Calculated properties

1. PdHf2H2 (I4/mmm), structure optimized with r2SCAN: LAK ballistic-limit conductance per cross-sectional area, current crossing the (001) plane 0.829 ×10¹⁵ S/m², ballistic-limit conductance per cross-sectional area, current crossing the (100) plane 0.851 ×10¹⁵ S/m², ballistic-limit conductance per cross-sectional area, current crossing the (110) plane 0.840 ×10¹⁵ S/m², ballistic-limit conductance per cross-sectional area, current crossing the (101) plane 0.864 ×10¹⁵ S/m², ballistic-limit conductance per cross-sectional area, current crossing the (111) plane 0.853 ×10¹⁵ S/m²
2. NiSi (Pmmn), in the setting with a < b: LAK (remark: not checked against measurements) ballistic-limit conductance per cross-sectional area, current crossing the (001) plane 0.584 ×10¹⁵ S/m², ballistic-limit conductance per cross-sectional area, current crossing the (100) plane 0.497 ×10¹⁵ S/m², ballistic-limit conductance per cross-sectional area, current crossing the (010) plane 0.474 ×10¹⁵ S/m², ballistic-limit conductance per cross-sectional area, current crossing the (110) plane 0.490 ×10¹⁵ S/m², ballistic-limit conductance per cross-sectional area, current crossing the (101) plane 0.559 ×10¹⁵ S/m², ballistic-limit conductance per cross-sectional area, current crossing the (011) plane 0.537 ×10¹⁵ S/m²
3. CaAuSn (Imm2), r2SCAN structure, axes a < b < c: HSE06 ballistic-limit conductance per cross-sectional area, current crossing the (001) plane 0.206 ×10¹⁵ S/m², ballistic-limit conductance per cross-sectional area, current crossing the (100) plane 0.234 ×10¹⁵ S/m², ballistic-limit conductance per cross-sectional area, current crossing the (010) plane 0.333 ×10¹⁵ S/m², ballistic-limit conductance per cross-sectional area, current crossing the (110) plane 0.275 ×10¹⁵ S/m², ballistic-limit conductance per cross-sectional area, current crossing the (101) plane 0.224 ×10¹⁵ S/m², ballistic-limit conductance per cross-sectional area, current crossing the (011) plane 0.299 ×10¹⁵ S/m²
4. AlPtHf (P-62c), structure optimized with r2SCAN: r²SCAN ballistic-limit conductance per cross-sectional area, current crossing the (0001) plane 0.387 ×10¹⁵ S/m², ballistic-limit conductance per cross-sectional area, current crossing the (10-10) plane 0.174 ×10¹⁵ S/m², ballistic-limit conductance per cross-sectional area, current crossing the (11-20) plane 0.178 ×10¹⁵ S/m², ballistic-limit conductance per cross-sectional area, current crossing the (10-11) plane 0.295 ×10¹⁵ S/m²
5. In2Zr (I41/amd), structure optimized with r2SCAN: r²SCAN ballistic-limit conductance per cross-sectional area, current crossing the (001) plane 0.264 ×10¹⁵ S/m², ballistic-limit conductance per cross-sectional area, current crossing the (100) plane 0.336 ×10¹⁵ S/m², ballistic-limit conductance per cross-sectional area, current crossing the (110) plane 0.337 ×10¹⁵ S/m², ballistic-limit conductance per cross-sectional area, current crossing the (101) plane 0.333 ×10¹⁵ S/m², ballistic-limit conductance per cross-sectional area, current crossing the (111) plane 0.336 ×10¹⁵ S/m²
6. Mo3Pt2N (P4132), r2SCAN structure: PBEsol ballistic-limit conductance per cross-sectional area, current crossing the (001) plane 0.120 ×10¹⁵ S/m², ballistic-limit conductance per cross-sectional area, current crossing the (110) plane 0.116 ×10¹⁵ S/m², ballistic-limit conductance per cross-sectional area, current crossing the (111) plane 0.119 ×10¹⁵ S/m²
7. BaNiO3-type ZrBaSe3, structure optimized with r2SCAN: PBEsol (remark: without dispersion, so weakly bound layers or chains may lie too far apart; its Fermi surface is small, so slight doping could change this greatly; it has a gap, or nearly one, in some functional, so may be no metal) ballistic-limit conductance per cross-sectional area, current crossing the (0001) plane 0.0308 ×10¹⁵ S/m², ballistic-limit conductance per cross-sectional area, current crossing the (10-10) plane 0.0256 ×10¹⁵ S/m², ballistic-limit conductance per cross-sectional area, current crossing the (11-20) plane 0.0259 ×10¹⁵ S/m², ballistic-limit conductance per cross-sectional area, current crossing the (10-11) plane 0.0282 ×10¹⁵ S/m²
8. L12 PdCu3 (Pm-3m): HSE06 (remark: not checked against measurements) ballistic-limit conductance per cross-sectional area, current crossing the (001) plane 0.822 ×10¹⁵ S/m², ballistic-limit conductance per cross-sectional area, current crossing the (110) plane 0.885 ×10¹⁵ S/m², ballistic-limit conductance per cross-sectional area, current crossing the (111) plane 0.882 ×10¹⁵ S/m², average Sharvin conductance per unit area over all plane orientations 0.856 ×10¹⁵ S/m²
9. La3Al (Pm-3m), r2SCAN structure: r²SCAN+SOC (remark: the lattice has imaginary phonons at 295 K in one or more functionals) ballistic-limit conductance per cross-sectional area, current crossing the (001) plane 0.609 ×10¹⁵ S/m², ballistic-limit conductance per cross-sectional area, current crossing the (110) plane 0.633 ×10¹⁵ S/m², ballistic-limit conductance per cross-sectional area, current crossing the (111) plane 0.645 ×10¹⁵ S/m²
10. ZrGeTe (P4/nmm), structure optimized with r2SCAN: LAK ballistic-limit conductance per cross-sectional area, current crossing the (001) plane 0.0733 ×10¹⁵ S/m², ballistic-limit conductance per cross-sectional area, current crossing the (100) plane 0.302 ×10¹⁵ S/m², ballistic-limit conductance per cross-sectional area, current crossing the (110) plane 0.280 ×10¹⁵ S/m², ballistic-limit conductance per cross-sectional area, current crossing the (101) plane 0.286 ×10¹⁵ S/m², ballistic-limit conductance per cross-sectional area, current crossing the (111) plane 0.271 ×10¹⁵ S/m²
11. La3Sn7 (Cmmm), r2SCAN structure, axes a < c < b: LAK ballistic-limit conductance per cross-sectional area, current crossing the (001) plane 0.322 ×10¹⁵ S/m², ballistic-limit conductance per cross-sectional area, current crossing the (100) plane 0.360 ×10¹⁵ S/m², ballistic-limit conductance per cross-sectional area, current crossing the (010) plane 0.256 ×10¹⁵ S/m², ballistic-limit conductance per cross-sectional area, current crossing the (110) plane 0.359 ×10¹⁵ S/m², ballistic-limit conductance per cross-sectional area, current crossing the (101) plane 0.328 ×10¹⁵ S/m², ballistic-limit conductance per cross-sectional area, current crossing the (011) plane 0.323 ×10¹⁵ S/m²
12. Li2La2Si3 (Cmcm), r2SCAN structure, axes a < c < b: PBEsol ballistic-limit conductance per cross-sectional area, current crossing the (111) plane 0.115 ×10¹⁵ S/m²